| Crystal | Symmetry | Functional | Result |
|---|---|---|---|
| Dy5Bi3 | No. 62 | r2SCAN+rVV10 | nearest-neighbour Dy–Bi distance 3.07 Å |
| Pd5Ag4Au | P4/mmm | r2SCAN | mean atomic volume 16.0 Å^3/atom |